Within r2SCAN, BaSnF6 (R-3) is found to have a computed energy band gap of 6.38 eV.
Within HSE06, CoGe₄ (Ccce) is found to have an incompressibility of 82 GPa.
AcCuOTe (P4/nmm) (+1% biaxial strain in the (001) plane) was studied in MACE-MPA-0 (machine-learned potential), where its strain energy per atom equals 1.661 meV atom⁻¹ and its half-trace of the in-plane stress tensor (compression negative) equals 1.210 GPa.
Be₄HgSSe₄ (R3m) was studied in HSE12s (remark: without LO-TO splitting), where its highest optical phonon frequency at Γ equals 631 cm⁻¹.
Within r2SCAN, Sr2AuSb (Amm2) is found to have a structural energy difference relative to the Fm3̄m form of 41.00 meV atom⁻¹.
Nb₂Li₂Se₃S (P3m1) was studied in LDA, where its electron band mass equals 0.49 m₀.
MoNb (Imma) was studied in r2SCAN+SOC, where its ΔE_f equals -0.12 eV atom⁻¹.
Within LDA, SnInNi₂ (Cmcm) (remark: doubtful: it includes the strain energy of another functional's geometry) is found to have a ΔE_f of -0.13 eV atom⁻¹.
CuTa₅ (Cmmm) was studied in PBEsol, where its longitudinal sound velocity v_l (polycrystalline) equals 4.187 km s⁻¹, its S-wave velocity of the polycrystalline material equals 1.937 km s⁻¹ and its θ_D from the mean sound velocity equals 254.1 K.
BeZn4S4Te (R3m) (-1.2% uniaxial strain along [11-20]) was studied in PET-MAD-S 1.6 (machine-learned potential), where its volume per atom equals 20.1 A^3/atom.
Cu₂V₃ (I4/mmm) (at 9 GPa) was studied in HSE06, where its softest optical mode frequency at q = 0 (negative if unstable) equals 133.2 cm⁻¹.
NbTlBa₂O₆ (I4/m) was studied in PBEsol, where its volume per atom equals 14.7 A^3/atom.
A15 PtCr₃ (at 6 GPa) was studied in r2SCAN+SOC, where its DOS within ~0.2 eV of E_F equals 1.385 states/eV per atom.
Within HSE06, ZrTi3C4 (Pm-3m) is found to have a volume per atom of 10.8 A^3/atom.
Within r2SCAN, WMnBaO₆ (P312) (-2% uniaxial strain along [11-20]) is found to have a largest local spin magnetic moment μ_spin of 2.637 μB, a strain energy per atom of 2.591 meV atom⁻¹ and a tension-positive uniaxial stress of -2.823 GPa.
Within AM05, Cu₃Ir (Pmm2) (remark: doubtful) is found to have a mean carrier speed at the Fermi energy of 3.666 10⁵ m/s.